First-principles data

* bare monoclinic ZrO2(-111), surface O atom (bonded to 2 Zr, and to Si of the adsorbate; 0.1 Å above the adsorbate-free surface's top heavy atom) beside intact adsorbed SiH(NMe2)3, coverage 0.75 per nm²: r2SCAN+rVV10 shortest bond length O-Zr 2.14 Å, longest bond length O-Zr 2.32 Å, bond length O-Si (to the adsorbate) 1.70 Å